Calculated properties

When BaGe$_{7}$N$_{10}$ (space group Pc) is calculated with r2SCAN, the computed E$_{g}$ (direct) is 3.01 eV.
When K$_{4}$Zr$_{5}$O$_{12}$ (space group P$\bar{3}$m1) is calculated with r2SCAN, the computed E$_{g}$ (direct) is 3.68 eV.
When Sr$_{2}$HfS$_{4}$ (space group Pbam) is calculated with HSE06, the computed E$_{g}$ (direct) is 2.44 eV and the computed electronic band gap E$_{g}$ with SOC included is 2.43 eV.
We ran HSE06+D3 on CdGa4Sb4Se (space group Imm2) and found that its computed E$_{g}$ (direct) is 1.00 eV, its computed electronic band gap E$_{g}$ with SOC included is 0.83 eV, its calculated density is 5.75 g/cm3 and its signed distance to the hull of all other phases (positive above) is 27 meV/atom.
We ran r2SCANh on Ca$_{3}$LaP$_{3}$ (space group R3c) and found that its computed E$_{g}$ (direct) is 2.02 eV, its computed electronic band gap E$_{g}$ with SOC included is 1.46 eV, its calculated density is 3.37 g/cm3 and its signed distance to the hull of all other phases (positive above) is 6 meV/atom.
When Rb$_{2}$SnTe$_{5}$ (space group I4/mcm) is calculated with HSE06, the computed E$_{g}$ (direct) is 1.09 eV and the computed electronic band gap E$_{g}$ with SOC included is 1.03 eV.
We ran HSE06 on In$_{2}$Cr$_{3}$O$_{8}$ (space group C2/m) and found that its computed E$_{g}$ (direct) is 0.87 eV.
When Ba3ZnO4 (space group R-3c) is calculated with HSE06, the computed E$_{g}$ (direct) is 3.50 eV and the computed electronic band gap E$_{g}$ with SOC included is 3.46 eV.
When Bi$_{4}$As$_{2}$Se$_{3}$ (space group P$\bar{3}$m1) is calculated with HSE06, the computed E$_{g}$ (direct) is 0.83 eV and the computed electronic band gap E$_{g}$ with SOC included is 0.00 eV.
When SnV3O9 (space group Cc) is calculated with r2SCAN+U, the computed E$_{g}$ (direct) is 0.83 eV.
We ran HSE06 on MgTiN$_{2}$ (space group R$\bar{3}$m) and found that its computed E$_{g}$ (direct) is 2.59 eV, its calculated density is 4.30 g/cm3 and its signed distance to the hull of all other phases (positive above) is -122 meV/atom.
When BaErAuSe$_{3}$ (space group Cmcm) is calculated with HSE06 (remark: 4f levels left out), the computed E$_{g}$ (direct) is 2.17 eV.